DFT results

elementary step CH3CH2OH* → CH3CH2O* + H* on Ir(111) precovered with 1.9 cyclopentadienyl groups per nm², in-plane cell area 1.61 nm² | rev-vdW-DF2 (remark: this method missed its lab check on clean surfaces' barriers; the layer has a lower arrangement that the search missed; any barrier to entering the layer is left out) | TS energy vs. gas-phase reactant -0.03 eV
decomposition of CH3CH2I* to C2H5* + I* on the (0001) surface of ruthenium precovered with ethylbenzene at 1.3 molecules per square nanometer, 1.59 nm² cell, PhEt: ethylbenzene | optB88-vdW//rev-vdW-DF2 (remark: the same calculation in rev-vdW-DF2 missed its lab check on clean surfaces' barriers; any barrier to entering the layer is left out) | TS energy vs. gas-phase reactant -0.85 eV
reaction Si2Cl6* → 2 SiCl3* on Si-terminated NbSi2(10-12) precovered with 7.8 Cl per nm², in-plane cell area 1.53 nm² | rev-vdW-DF2 (remark: this method missed its lab check on clean surfaces' barriers; the surface itself rearranges; counts from the reactant's rearranged layer; the top may be too high, as its layer is in a higher form than the reactant's; only an estimate, as no saddle converged) | TS energy vs. gas-phase reactant 3.79 eV
AlH(CH3)2* → Al(CH3)2* + H* on O-precovered, Al-terminated RuAl(100) (16.7 O/nm²), in-plane cell area 1.07 nm² | rev-vdW-DF2 (remark: this method missed its lab check on clean surfaces' barriers; the layer has a lower arrangement that the search missed; the surface itself rearranges; the layer rearranges into a lower form than its reference; only an estimate, as no saddle converged) | TS energy vs. gas-phase reactant -2.02 eV
reaction H2* → 2 H* on Al-terminated γ-TiAl(110) precovered with 10.2 CH3 per nm², in-plane cell area 1.37 nm² | rev-vdW-DF2 (remark: this method missed its lab check on clean surfaces' barriers; the layer has a lower arrangement that the search missed; the surface itself rearranges; counts from the reactant's rearranged layer; may include a further rebuilding of the surface) | TS energy vs. gas-phase reactant 1.19 eV | coverage-induced shift of the transition-state energy from its clean-surface value, both relative to the gas phase 0.34 eV
surface reaction Ni(CH2CHCH2)2(ads) → Ni(CH2CHCH2)(CH2CHCH)(ads) + H(ads) on Ni/Si-terminated NiSi(111) initially covered with N(CH3)2 at 2.6 per nm², in-plane cell area 1.16 nm² | RPBE//rev-vdW-DF2 (remark: the layer rearranges into a higher form than its reference, and a lower one may exist; any barrier to entering the layer is left out) | TS energy vs. gas-phase reactant 1.64 eV
bond-breaking step H2O* → OH* + hydrogen adatom on rhodium (211) with a preadsorbed CH2CHCH2 density of 2.8 nm⁻², in-plane cell area 1.07 nm² | r2SCAN+rVV10//rev-vdW-DF2 (remark: the same calculation in rev-vdW-DF2 missed its lab check on clean surfaces' barriers; any barrier to entering the layer is left out; the slab's lower magnetic state isn't used) | TS energy vs. gas-phase reactant 0.15 eV
the reaction cyclo[CH2CH2CH2CH2CH2]* → cyclo[CH2CH2CH2CH2CH]* + H* on Mo/Si-terminated tetragonal MoSi2(110) | RPBE//rev-vdW-DF2 | TS energy vs. gas-phase reactant 1.47 eV